Within DFT-PBE, tetragonal CuAgCeGe₂ in #119 (-1% biaxial strain parallel to (001)) is found to have a net spin moment of 0.14 Bohr magnetons per atom.
tetragonal YBaAs in #139 was studied in DFT-PBE, where its crystallographic density Dx equals 5.711 g/cc, its avg. NN distance rNN equals 2.957 Å, its a equals 4.464 Å, its lattice constant c equals 17.57 Å and its average first-shell bond length around the Y site equals 2.857 Å.